MVS predicts that NiSeS (space group P2_13) has a density of states N(E) averaged over approximately EF ± 0.4 eV of 0.727 states/eV per atom.

r2SCAN meta-GGA gives BaZn3Ga4 (space group P4/mmm) (remark: doubtful) a density of states N(E) averaged over approximately EF ± 0.4 eV of 0.350 states/eV per atom.

DFT (PBEsol) gives the neutral point defect P_As (site 1 of 3) in InAl5P3As3 (space group P3m1) (36-atom simulation cell) a density of states N(E) averaged over approximately EF ± 0.4 eV of 0.255 states/eV per atom.

DFT (PBEsol) gives Ru4Ir (space group P-6m2) a density of states N(E) averaged over approximately EF ± 0.4 eV of 0.812 states/eV per atom.